Computed values

According to r2SCAN molecular dynamics, the recoil ejection of O from the surface of Si0.5Ge0.5(100)-(2×1), with one H on each dimer atom, then modified (added O: 3.3 per nm²) (kick along the outward normal to the O atom, which has 2 O-Si bonds to the surface and lies 1.36 Å below the highest atom, 1.22 nm² cell at 0 K, one trajectory after a recoil of 12.35 eV) has a local magnetic moment in the atomic spheres of the O at 58.73 fs of 1.31 Bohr magnetons and a local magnetic moment in the atomic spheres of the O at 80.17 fs of 1.42 Bohr magnetons.